crystal & symmetry & case & method & remark & result \\
\hline
gaseous ZnMe(nPr) & - & name: methyl(propyl)zinc & ωB97M-V//ωB97X-D3(BJ) & not checked against measurements & first adiabatic ionization energy 8.39 eV \\
the gas-phase ion-pair formation e⁻ + AsO2Br → AsOBr⁺ + O⁻ + e⁻ & - & - & PBE0-D3(BJ)//ωB97X-D3(BJ) & not checked against measurements & thermodynamic threshold energy at 0 K 11.75 eV \\
copper (110) surface, bare before adsorption, with 2.8 × 10¹⁴ H atoms/cm² adsorbed & - & 0.72 nm² supercell & r2SCAN+rVV10 & this method missed its lab check on level shifts & work function (WF) 4.52 eV; Φ(modified) − Φ(unmodified) -0.03 eV \\
[In(C$_{3}$H$_{4}$N$_{2}$)$_{2}$(H$_{2}$O)$_{4}$]³⁺ in aqueous solution & - & octahedral, singlet, ligand bound by 2 ring N, protonated at ring N ×2; ligand, in any protonation state: imidazole & ωB97M-V/SMD//B3LYP-D4 with no outer waters & - & Wiberg bond order of the In–N(ring) bond 0.45; min. In–O(aqua) Wiberg bond order (WBO) 0.28; max. WBI(In–OH2) 0.29 \\
Hf & P6$_{3}$/mmc & extrinsic (extra-plane) stacking fault on (0001) & DFT-r2SCAN & rough & normal displacement across the fault (positive for expansion) 0.15 Å \\
isolated Zr atom on defective free-standing ML 1H-TaS$_{2}$ (one V_S, upper S sublayer) & - & - & RPBE on rev-vdW-DF2 geometries & not checked against measurements & penetration barrier from above, relative to the landing site 2.08 eV; bottom-to-top penetration barrier (E$_{b}$) from the as-landed adsorbed state 1.92 eV \\
D8m Mo$_{5}$Si$_{3}$ & - & (110) single crystal, transport along [001], fully diffuse surface scattering (p = 0) & r2SCAN + a Boltzmann size-effect model & not checked against measurements; its bulk resistivity comes from a calculation that missed its lab check & electrical resistivity at T = 295 K for a square cross-section interconnect line with 5 nm width 81.5 μΩ cm; electrical resistivity at T = 295 K for a square cross-section interconnect line with 10 nm width 64.1 μΩ cm; electrical resistivity at T = 295 K for a square cross-section interconnect line with 20 nm width 55.7 μΩ cm \\
breaking of the Si-O bond by H2O attack on Si(CH$_{3}$)$_{3}$-OSiH$_{3}$ (a molecular model of low-k organosilicate) in aqueous media & - & 3 additional explicit water molecules, pure water, direct pathway without an adduct & ωB97M-V/C-PCM//B3LYP-D4 & this method missed its lab check; the change with temperature is unreliable & log10(k$_{Eyring}$/s⁻¹) per bond at 80 °C in pure water -12.5; log10(k$_{Eyring}$/s⁻¹) per bond at 160 °C in pure water -9.3 \\
Mo(110), with half a layer of O in threefold hollows (2×1) & - & removal of one surface atom as Mo(g), 1.12 nm² supercell & rev-vdW-DF2//r2SCAN+rVV10 & not checked against measurements; an upper bound & removal energy at the easiest site found, with any ligands taken from the surface 8.26 eV \\
Ru(0001), with a quarter layer of O in hcp hollows (2×2) & - & inhibitor layer of (dimethylamino)trimethylsilane (bound by SiMe3(NMe2) → SiC3H9* + C2H6N*), 1.76 nm² cell & r2SCAN+rVV10 & this method missed its lab check on layers' densities and losses & coverage-dependent reaction energy per added molecule (0 to 0.6 molecules per nm²) -2.33 eV; coverage-dependent reaction energy per added molecule (0.6 to 1.1 molecules per nm²) -2.13 eV; coverage-dependent reaction energy per added molecule (1.1 to 1.7 molecules per nm²) -1.27 eV \\
Ta & Im$\bar{3}$m & interstitial manganese ($\mathrm{Mn_{i}}$) diffusion & DFT-r2SCAN & - & net atomic charge of Mn from Bader analysis, lowest-energy state -1.05 e; magnetic moment of the manganese atom in the minimum-energy configuration 0.0 μ_B; ground-state relaxation volume 16.8 Å³; shortest Mn-Ta distance in the lowest-energy state 2.19 Å \\
the reaction CH3C(C)N* → CH3CC* + N* on Al/Ni-terminated NiAl(110) & - & - & r2SCAN+rVV10//rev-vdW-DF2 & the same calculation in rev-vdW-DF2 missed its lab check & activation energy from the adsorbed reactant 1.27 eV \\
isolated neutral Ne–Ge atom pair & - & lowest state found, referenced to the free atoms & scalar-relativistic MP2 & not checked against measurements & V(r = 0.45 Å) 876.9 eV; V(r = 0.5 Å) 645.6 eV; V(r = 0.6 Å) 373.7 eV; V(r = 0.8 Å) 138.2 eV; V(r = 0.9 Å) 82.33 eV; V(r = 1 Å) 49.33 eV \\
a shorted capacitor of wurtzite Al0.67Sc0.33N (0001) between Ti-ended TiN(111) electrodes & - & 8 cation planes thick, ordered alloy with zigzag chains of the rarer cation, rock-salt TiN strained to fit the film, single domain, with 1/3 N added for each outermost cation at its top interface, polarized toward the top interface & PBEsol with a finer k-mesh on r2SCAN+rVV10 geometries & the same calculation in HSE06 missed its lab check; the electrode is strained by up to 5.6% & electron Schottky barrier height with polarization pointing away from the interface 0.48 eV; Φ$_{n}$ (P pointing toward the interface) 1.35 eV; φ$_{Bp}$ at the interface where P points from the electrode into the film 2.40 eV; p-type SBH (polarization into the interface) 1.53 eV \\
an isolated pair of neutral Ar and Se atoms & - & lowest electronic state found, relative to the separate atoms & scalar-relativistic CCSD(T) & not checked against measurements & V(r = 2.6 Å) 0.582 eV; V(r = 2.8 Å) 0.279 eV; V(r = 3 Å) 0.121 eV; V(r = 3.25 Å) 0.031 eV \\
gas-phase reaction Mg(Me-amd)2 → Mg(Me-amd) + Me-amd & - & Me-amd: N,N'-dimethylacetamidinato & ωB97M(2)//PBE0-D3(BJ) & not checked against measurements & bond dissociation enthalpy at 298 K 426.5 kJ mol⁻¹ \\
ZrO$_{2}$:Sr (Pca2₁, 3.12% cation-site substitution, 1.56% of O sites vacant for charge balance) & - & (001) thin film, in-plane biaxial strain -1%, one Zr$_{31}$SrO$_{63}$ quasirandom supercell, homogeneous ferroelectric switching along the polar/spacer layer-exchange path & DFT (LDA) & not checked against measurements & ferroelectric switching barrier 44.1 meV per formula unit; energy of the switched state relative to the initial state, with the dopant sites unchanged 25.2 meV per formula unit; switched charge density along c divided by two (P$_{s}$) 53.7 μC cm⁻² \\
wurtzite ZnO & P6$_{3}$mc & $\mathrm{N_{O}}$–$\mathrm{N_{O}}$ complex, charge +1, spin 1/2, about C1 symmetry, nucleus: Zn with 2 O at 1.98 to 2.00 Å, 1 N at 2.10 Å and 1 Zn at 2.57 Å, 2.81 Å from the atom with the most spin & DFT-HSE06 & this charge is never the stable one & C$_{Q}$(⁶⁷Zn) 22.7 MHz; η 0.41; Voronoi spin population of the atom 0.033 electrons; integrated s spin density inside the atomic PAW sphere 0.003 electrons; p-projected spin magnetization within the atom's PAW sphere 0.022 electrons; atomic d spin population ρ$_{d}$ (PAW sphere) 0.004 electrons \\
β-Si$_{3}$N$_{4}$ & - & $\mathrm{Hg_{Si}}$, ground-state configuration in each charge state & DD-r2SCAN & the supercell may bias an open shell's anisotropy; not checked against measurements & strain derivative of the formation energy in charge state 0 under tensile biaxial strain in the (001) plane -390 meV/%; dE_f/dε for uniaxial stress ∥ [100] (ε > 0 in tension, q = 0, min. over orientations) -211 meV/%; highest slope of formation energy vs. tensile strain among defect orientations, uniaxial stress along [100], charge 0 -15 meV/% \\
removal of one hydrogen atom from an isolated SnH$_{3}$Cl molecule to leave SnH$_{2}$Cl & - & - & r2SCAN-D4//ωB97X-D3(BJ) & not checked against measurements & energy required to break the bond at T = 0 K 3.02 eV \\
zinc-blende AlAs & F-43m & P on Al's site & G₀W₀@r2SCAN + r2SCAN relaxation energies & not converged with the cell's size; not checked against measurements & ε(1+/2+) − E$_{v}$ 0.93 eV; ε(0/1+) − E$_{v}$ 1.38 eV; acceptor ionization energy (1−/0) 2.17 eV \\
isolated neutral Rb–Ta atom pair & - & lowest-lying electronic state obtained & scalar-relativistic r2SCAN & - & splitting between the two lowest-energy electron configurations found (R = 1 Å) 0.36 eV; splitting between the two lowest-energy electron configurations found (R = 1.2 Å) 0.27 eV; splitting between the two lowest-energy electron configurations found (R = 1.3 Å) 0.12 eV; splitting between the two lowest-energy electron configurations found (R = 1.4 Å) 0.70 eV; splitting between the two lowest-energy electron configurations found (R = 1.5 Å) 0.94 eV; splitting between the two lowest-energy electron configurations found (R = 1.6 Å) 0.96 eV \\
polar o-phase (Pca21) HfO$_{2}$ (111) film with 4 layers of metal ions and vacuum on both sides & - & polar direction c, 45 Å² surface cell with 1 H⁺ attached to the negative face and 1 OH⁻ to the positive face & r2SCAN+rVV10 & not checked against measurements; sensitive to the arrangement of H; the k-mesh can miss a band edge & electron affinity χ of the positively poled surface, referenced to the bulk conduction band minimum 2.05 eV; EA (bulk band edge, negative polar face) 1.62 eV \\
cubic BAs & - & $\mathrm{Fe_{i}}$, chemical potentials referenced to the elemental phases & r2SCAN with HSE06 band edges & a lower state may be missing; not checked against measurements & formation energy with the Fermi level at midgap 3.25 eV; stable charge state q at midgap E$_{F}$ 0.00 e \\